DFT results

We ran HSE06 on the hafnium-magnesium pair (Hf_Al–Mg_Al) in wurtzite aluminum nitride (P63mc) (charge -1, spin 1/2, about Cs symmetry, nucleus: N with 4 Al at 1.87 to 1.91 Å, 3.66 Å from the atom with the most spin, mean of 2 alike) and found that its ¹⁴N principal hyperfine coupling constant (smallest in magnitude) is 14.0 MHz, its ¹⁴N principal hyperfine coupling constant (middle by magnitude) is 14.1 MHz, its largest-magnitude principal value of the ¹⁴N hyperfine tensor is 17.0 MHz and its core-polarization contribution to the ¹⁴N isotropic hyperfine coupling constant is -0.55 MHz.